DFT results

At the LC-ωPBE-D3(BJ)/SMD//B3LYP-D4 level, aqueous-phase rupture of the Si–O linkage by the HF₂⁻ ion in a silylated oxide or low-permittivity film modeled as the cluster SiF₃-OSi(CH₃)₃ (3 extra explicit H2O, [etchant] = 1 M, associative pathway) (remark: this method missed its lab check; rough, as its top isn't a saddle) shows a Gibbs free energy barrier at 25 °C (largest rise from the reactants or any preceding minimum) of 34.7 kJ/mol and a log10 of the reaction rate per bond in 1/s from the Eyring equation at 25 °C with 1 M etchant of 6.7.

At the ωB97M-V/C-PCM//B3LYP-D4 level, the aqueous-phase hydrolysis of the Ti-O linkage by H₃O⁺ in the TiF₃-OTi(OH)₃ cluster representing TiO₂ (hydrolytic pathway, 1 M etchant, 3 added explicit waters) (remark: this method missed its lab check; probably too high, as the hydronium must stay beside the bond; the metal has fewer neighbors than in many solids, so may react far more easily than its film; the metal may hold too few waters; ωB97M-V's barriers on metals are below measured ones; forms with a further bridge, which can be much lower, were left out) shows a Gibbs free energy barrier at 25 °C (largest rise from the reactants or any preceding minimum) of 63.7 kJ/mol and a log10 of the reaction rate per bond in 1/s from the Eyring equation at 25 °C with 1 M etchant of 1.6.

According to ωB97M-V/C-PCM//B3LYP-D4, the reaction in water of the HF₂⁻ anion with the silicon nitride model compound Si(NH₂)(OH)₂-NH₂ to break the Si–N bond (3 additional explicit H₂O, etchant at 1 mol L⁻¹, alternative pathway (associative) rather than the lowest found) (remark: this method missed its lab check; ωB97M-V's Si-N barriers are far below those from measured etch rates) has a Gibbs free energy barrier at 25 °C (largest rise from the reactants or any preceding minimum) of 53.2 kJ/mol.

At the PBE0-D3(BJ)/SMD//B3LYP-D4 level, the reaction in water in which HF, acting with HCl, cleaves the Si–O bond of a Si(OSiH₃)F₂-OSiH₃ cluster used to model SiO₂ (with 3 extra water molecules treated explicitly, 1 mol L⁻¹ preassembled etchant, via an associative pathway) (remark: this method missed its lab check) shows a Gibbs free energy barrier at 25 °C (largest rise from the reactants or any preceding minimum) of 54.7 kJ/mol and a log10 k (Eyring, per bond, k in s⁻¹, 25 °C, 1 M preassociated etchant) of 3.2.

According to DLPNO-CCSD(T)/CBS//B3LYP-D4 plus ωB97M-V/SMD solvation, the aqueous cleavage of the Si-N bond of Si(NH2)2-NH in the ring Si(NH2)2NH(SiH2NH) (a cluster model of silicon nitride) by water (3 further explicit waters, in pure water, associative path) (remark: this method missed its lab check; ωB97M-V's Si-N barriers are far below those from measured etch rates) has a Gibbs free energy barrier at 25 °C (largest rise from the reactants or any preceding minimum) of 83.3 kJ/mol and a log10 of the pseudo-first-order Eyring rate constant per bond in s⁻¹ at 25 °C in pure water of -1.8.

At the ωB97M-V/SMD//B3LYP-D4 level, the aqueous oxidation of the Ge-H bond of GeH(GeH3)2-H (a cluster model of germanium) by H2O2 (4 further explicit waters, etchant at 1 mol/L, one-step oxidation) (remark: this method missed its lab check; B3LYP-D4 and ωB97M-V disagree, so the saddle may be misplaced; probably too high, as this functional overestimates saddles with a long O-O bond; ωB97M-V's barriers for Ge and SiGe are far above those from measured etch rates) shows a Gibbs free energy barrier at 25 °C (largest rise from the reactants or any preceding minimum) of 157.9 kJ/mol, a log10 of the reaction rate per bond in 1/s from the Eyring equation at 25 °C with 1 M etchant of -14.9 and a dilute-limit log k at 25 °C (k = second-order Eyring rate constant per bond in M⁻¹ s⁻¹) of -14.9.

At the ωB97M-V/SMD//B3LYP-D4 level, the reaction of HBr with GaCl₂(H₂O)–SbH₂ (model compound for GaSb) that cleaves the Ga–Sb linkage in aqueous solution (3 additional explicit water molecules, 1 M preassociated etchant, incoming ligand binds to the metal first) (remark: this method missed its lab check; the metal has fewer neighbors than in many solids, so may react far more easily than its film; the metal may hold too few waters; ωB97M-V's barriers on metals are below measured ones) shows a Gibbs free energy barrier at 25 °C (largest rise from the reactants or any preceding minimum) of 72.8 kJ/mol and a log10 k (Eyring, per bond, k in s⁻¹, 25 °C, 1 M preassociated etchant) of 0.0.

At the DLPNO-CCSD(T)/CBS//B3LYP-D4 plus ωB97M-V/SMD solvation level, the Si–H cleavage reaction of Si(OH)₃-H with OH⁻ in water (3 extra explicit H2O, [etchant] = 1 M, associative pathway) (remark: this method missed its lab check) shows a Gibbs free energy barrier at 25 °C (largest rise from the reactants or any preceding minimum) of 56.6 kJ/mol and a log10 of the reaction rate per bond in 1/s from the Eyring equation at 25 °C with 1 M etchant of 2.9.

At the ωB97M-V/SMD//B3LYP-D4 level, the aqueous cleavage of the Si-N bond of Si(OPO(OH)2)(OH)2-NHSiH3 (a cluster model of nitride in phosphoric acid) by HF with H3O⁺ (with 3 extra water molecules treated explicitly, 1 mol L⁻¹ preassembled etchant, via an associative pathway) (remark: this method missed its lab check; ωB97M-V's Si-N barriers are far below those from measured etch rates) shows a Gibbs free energy barrier at 25 °C (largest rise from the reactants or any preceding minimum) of 15.8 kJ/mol and a log10 k (Eyring, per bond, k in s⁻¹, 25 °C, 1 M preassociated etchant) of 10.0.

At the ωB97M-V/C-PCM//B3LYP-D4 level, the aqueous cleavage of the Si-Cl bond of SiCl3-Cl by water (3 further explicit waters, in pure water, an alternative to the lowest path found, associative path) (remark: this method missed its lab check) shows a Gibbs free energy barrier at 25 °C (largest rise from the reactants or any preceding minimum) of 50.0 kJ/mol.

At the r2SCAN-D4/SMD//B3LYP-D4 level, neutral In–Sb bond hydrolysis in In(OH)₂(H₂O)–SbH₂ (InSb cluster model) in water (hydrolysis in pure water, 3 additional explicit water molecules) (remark: this method missed its lab check; the metal has fewer neighbors than in many solids, so may react far more easily than its film; the metal may hold too few waters; ωB97M-V's barriers on metals are below measured ones) shows a Gibbs free energy barrier at 25 °C (largest rise from the reactants or any preceding minimum) of 123.4 kJ/mol and a log10 of the pseudo-first-order Eyring rate constant per bond in s⁻¹ at 25 °C in pure water of -8.8.

At the ωB97M-V/SMD//B3LYP-D4 level, the reaction of HCl with InCl₂(H₂O)–AsH₂ (model compound for InAs) that cleaves the In–As linkage in aqueous solution (3 additional explicit water molecules, 1 M preassociated etchant, incoming ligand binds to the metal first) (remark: this method missed its lab check; the metal has fewer neighbors than in many solids, so may react far more easily than its film; the metal may hold too few waters; ωB97M-V's barriers on metals are below measured ones) shows a Gibbs free energy barrier at 25 °C (largest rise from the reactants or any preceding minimum) of 51.0 kJ/mol and a log10 k (Eyring, per bond, k in s⁻¹, 25 °C, 1 M preassociated etchant) of 3.9.

At the ωB97M-V/SMD//B3LYP-D4 level, cleavage of the Si–O bond in Si(CH₃)(OH)₂-OSi(OH)₃, a molecular model of low-k organosilicate glass, by the HF₂⁻ ion in water (3 additional explicit H₂O, etchant at 1 mol L⁻¹, alternative pathway (associative) rather than the lowest found) (remark: this method missed its lab check) shows a Gibbs free energy barrier at 25 °C (largest rise from the reactants or any preceding minimum) of 53.6 kJ/mol.

According to PBE0-D3(BJ)/SMD//B3LYP-D4, cleavage of the Si–O bond in Si(OSiH₃)₂(CH₃)-OSiH₃, a molecular model of low-k organosilicate glass, by the F⁻ ion in water (3 extra explicit H2O, [etchant] = 1 M, associative pathway) (remark: this method missed its lab check) has a Gibbs free energy barrier at 25 °C (largest rise from the reactants or any preceding minimum) of 86.2 kJ/mol and a log10 of the reaction rate per bond in 1/s from the Eyring equation at 25 °C with 1 M etchant of -2.3.

At the r2SCAN-D4/SMD//B3LYP-D4 level, aqueous Si–N bond hydrolysis in the silicon nitride model cluster SiF₃-N(SiH₃)₂ with assistance from H₂PO₄⁻ (3 additional explicit H₂O, etchant at 1 mol L⁻¹, alternative pathway (associative) rather than the lowest found) (remark: this method missed its lab check; ωB97M-V's Si-N barriers are far below those from measured etch rates) shows a Gibbs free energy barrier at 25 °C (largest rise from the reactants or any preceding minimum) of 54.3 kJ/mol.

According to ωB97M-V/SMD//B3LYP-D4, HF-induced Ge-Ge bond breaking in GeH(GeH₃)(OH)-GeH₃ (a germanium cluster model) in water (3 extra explicit H2O, [etchant] = 1 M, direct route, no adduct) (remark: this method missed its lab check; ωB97M-V's barriers for Ge and SiGe are far above those from measured etch rates) has a Gibbs free energy barrier at 25 °C (largest rise from the reactants or any preceding minimum) of 134.2 kJ/mol, a log10 of the reaction rate per bond in 1/s from the Eyring equation at 25 °C with 1 M etchant of -10.7 and a dilute-limit log k at 25 °C (k = second-order Eyring rate constant per bond in M⁻¹ s⁻¹) of -10.7.

According to PBE0-D3(BJ)/SMD//B3LYP-D4, the H₃PO₄-aided aqueous reaction of water with the SiGe model cluster GeH₂(SiH₃)-SiH₃ that breaks the Ge–Si bond (3 extra explicit H2O, [etchant] = 1 M, direct route, no adduct) (remark: this method missed its lab check; ωB97M-V's barriers for Ge and SiGe are far above those from measured etch rates) has a Gibbs free energy barrier at 25 °C (largest rise from the reactants or any preceding minimum) of 201.9 kJ/mol and a log10 of the reaction rate per bond in 1/s from the Eyring equation at 25 °C with 1 M etchant of -22.6.

At the PBE0-D3(BJ)/SMD//B3LYP-D4 level, the aqueous oxidation of the Si-Si bond of Si(OSiH3)3-SiH3 (a cluster model of silicon under its native oxide) by H2O2 (1 M etchant, 3 extra explicit solvent waters, competing path to the lowest found, oxidation in multiple steps) (remark: this method missed its lab check) shows a Gibbs free energy barrier at 25 °C (largest rise from the reactants or any preceding minimum) of 106.4 kJ/mol.

According to ωB97M-V/SMD//B3LYP-D4, the aqueous Si(GeH₃)F₂-GeH₃ + OH⁻ reaction (Si–Ge cleavage, SiGe cluster model) (3 additional explicit H₂O, etchant at 1 mol L⁻¹, alternative pathway (associative) rather than the lowest found) (remark: this method missed its lab check; rough, as a constrained structure stands in for a saddle; ωB97M-V's barriers for Ge and SiGe are far above those from measured etch rates) has a Gibbs free energy barrier at 25 °C (largest rise from the reactants or any preceding minimum) of 42.5 kJ/mol.

According to PBE0-D3(BJ)/SMD//B3LYP-D4, the aqueous WO₂(OH)-OWO₂OH + OH⁻ reaction (W–O cleavage, WO₃ cluster model) (no further explicit waters, etchant at 1 mol/L, hydrolysis) (remark: this method missed its lab check; the metal has fewer neighbors than in many solids, so may react far more easily than its film; the metal may hold too few waters; with so few waters the separated reactants lie too high, so the etchant seems too reactive; ωB97M-V's barriers on metals are below measured ones; forms with a further bridge, which can be much lower, were left out) has a Gibbs free energy barrier at 25 °C (largest rise from the reactants or any preceding minimum) of 23.2 kJ/mol and a log10 of the reaction rate per bond in 1/s from the Eyring equation at 25 °C with 1 M etchant of 8.7.

At the LC-ωPBE-D3(BJ)/SMD//B3LYP-D4 level, the aqueous-phase hydrolysis of the W-O linkage by H₃O⁺ in the WO₂(OH)-OWO₂OH cluster representing WO₃ (hydrolytic pathway, 1 M etchant, 3 added explicit waters) (remark: this method missed its lab check; probably too high, as the hydronium must stay beside the bond; the metal has fewer neighbors than in many solids, so may react far more easily than its film; the metal may hold too few waters; ωB97M-V's barriers on metals are below measured ones; forms with a further bridge, which can be much lower, were left out) shows a Gibbs free energy barrier at 25 °C (largest rise from the reactants or any preceding minimum) of 49.1 kJ/mol and a log10 of the reaction rate per bond in 1/s from the Eyring equation at 25 °C with 1 M etchant of 4.2.

According to ωB97M-V/C-PCM//B3LYP-D4, Si–N bond rupture upon HF attack on the silicon nitride model compound Si(NH₂)₂(OH)-NHSiH₃ in aqueous media (3 extra explicit H2O, [etchant] = 1 M, associative pathway) (remark: this method missed its lab check; probably overstates the barrier, as another protonated group would leave first; ωB97M-V's Si-N barriers are far below those from measured etch rates) has a Gibbs free energy barrier at 25 °C (largest rise from the reactants or any preceding minimum) of 63.7 kJ/mol and a log10 of the reaction rate per bond in 1/s from the Eyring equation at 25 °C with 1 M etchant of 1.6.

According to DLPNO-CCSD(T)/CBS//B3LYP-D4 plus ωB97M-V/SMD solvation, the aqueous cleavage of the Si-O bond of Si(OH)F2-OSiH3 (a cluster model of SiO2) by OH⁻ (3 further explicit waters, etchant at 1 mol/L, associative path) (remark: this method missed its lab check) has a Gibbs free energy barrier at 25 °C (largest rise from the reactants or any preceding minimum) of 64.2 kJ/mol and a log10 of the reaction rate per bond in 1/s from the Eyring equation at 25 °C with 1 M etchant of 1.6.

At the ωB97M-V/SMD//B3LYP-D4 level, the aqueous cleavage of the Si-O bond of Si(OSi(OH)3)2(OH)-OSi(OH)3 (a cluster model of SiO2) by HF2⁻ (3 extra explicit H2O, [etchant] = 1 M, associative pathway) (remark: this method missed its lab check) shows a Gibbs free energy barrier at 25 °C (largest rise from the reactants or any preceding minimum) of 52.1 kJ/mol, a log10 of the reaction rate per bond in 1/s from the Eyring equation at 25 °C with 1 M etchant of 3.7 and a dilute-limit log k at 25 °C (k = second-order Eyring rate constant per bond in M⁻¹ s⁻¹) of 5.3.

At the r2SCAN-D4/SMD//B3LYP-D4 level, the NH₃-aided aqueous reaction of water with the SiO₂ model cluster SiF₃-OSi(OH)₃ that breaks the Si–O bond (3 extra explicit H2O, [etchant] = 1 M, associative pathway) (remark: this method missed its lab check) shows a Gibbs free energy barrier at 25 °C (largest rise from the reactants or any preceding minimum) of 58.2 kJ/mol and a log10 of the reaction rate per bond in 1/s from the Eyring equation at 25 °C with 1 M etchant of 2.6.

At the LC-ωPBE-D3(BJ)/SMD//B3LYP-D4 level, the aqueous Si(OSiH₃)(OH)₂-OH + F⁻ reaction (Si–O cleavage, SiO₂ cluster model) (3 extra explicit H2O, [etchant] = 1 M, associative pathway) (remark: this method missed its lab check) shows a Gibbs free energy barrier at 25 °C (largest rise from the reactants or any preceding minimum) of 87.4 kJ/mol and a log10 of the reaction rate per bond in 1/s from the Eyring equation at 25 °C with 1 M etchant of -2.5.

At the ωB97M-V/SMD//B3LYP-D4 level, Si–N scission by OH⁻(aq) in SiH₂(NH₂)-NHSiH₃ (H-rich nitride/polysilazane cluster model) (3 extra explicit H2O, [etchant] = 1 M, associative pathway) (remark: this method missed its lab check; ωB97M-V's Si-N barriers are far below those from measured etch rates) shows a Gibbs free energy barrier at 25 °C (largest rise from the reactants or any preceding minimum) of 49.5 kJ/mol, a log10 of the reaction rate per bond in 1/s from the Eyring equation at 25 °C with 1 M etchant of 4.1 and a dilute-limit log k at 25 °C (k = second-order Eyring rate constant per bond in M⁻¹ s⁻¹) of 4.1.

According to PBE0-D3(BJ)/SMD//B3LYP-D4, the wet-etch step in which aqueous HF₂⁻ breaks the Si-H bond of SiGe (modeled as the cluster Si(GeH₃)(SiH₃)₂-H) (3 additional explicit H₂O, etchant at 1 mol L⁻¹, alternative pathway (associative) rather than the lowest found) (remark: this method missed its lab check) has a Gibbs free energy barrier at 25 °C (largest rise from the reactants or any preceding minimum) of 102.2 kJ/mol.

At the PBE0-D3(BJ)/SMD//B3LYP-D4 level, the aqueous cleavage of the Ge-O bond of Ge(GeH3)3-OH (a cluster model of germanium) by HCl (3 further explicit waters, etchant at 1 mol/L, its parts already together, direct path with no adduct) (remark: this method missed its lab check) shows an activation free energy at 25 °C (largest rise from the reactants or any earlier minimum, on or off the pathway) of 30.9 kJ/mol and a log10 k (Eyring, per bond, k in s⁻¹, 25 °C, 1 M preassociated etchant) of 7.4.

At the PBE0-D3(BJ)/SMD//B3LYP-D4 level, the aqueous cleavage of the Si-H bond of Si(SiH3)3-H (a cluster model of silicon) by HF with HCl (3 additional explicit water molecules, 1 M preassociated etchant, direct pathway without adduct formation) (remark: this method missed its lab check) shows a Gibbs free energy barrier at 25 °C (largest rise from the reactants or any preceding minimum) of 102.9 kJ/mol and a log10 k (Eyring, per bond, k in s⁻¹, 25 °C, 1 M preassociated etchant) of -5.2.

At the r2SCAN-D4/SMD//B3LYP-D4 level, the aqueous cleavage of the Y-O bond of YF2(H2O)-OY(OH)2(H2O) (a cluster model of Y2O3) by F⁻ (3 further explicit waters, etchant at 1 mol/L, a path on which the metal first binds the new group) (remark: this method missed its lab check; the metal has fewer neighbors than in many solids, so may react far more easily than its film; the metal may hold too few waters; ωB97M-V's barriers on metals are below measured ones; forms with a further bridge, which can be much lower, were left out) shows a Gibbs free energy barrier at 25 °C (largest rise from the reactants or any preceding minimum) of 40.3 kJ/mol and a log10 of the reaction rate per bond in 1/s from the Eyring equation at 25 °C with 1 M etchant of 5.7.

According to ωB97M-V/C-PCM//B3LYP-D4, the aqueous cleavage of the In-N bond of [In(OH)3-NH2]⁻ (a cluster model of InN in an alkali) by HF with H3O⁺ (3 additional explicit water molecules, 1 M preassociated etchant, incoming ligand binds to the metal first) (remark: this method missed its lab check; the metal has fewer neighbors than in many solids, so may react far more easily than its film; the metal may hold too few waters; ωB97M-V's barriers on metals are below measured ones) has a Gibbs free energy barrier at 25 °C (largest rise from the reactants or any preceding minimum) of 49.6 kJ/mol and a log10 k (Eyring, per bond, k in s⁻¹, 25 °C, 1 M preassociated etchant) of 4.1.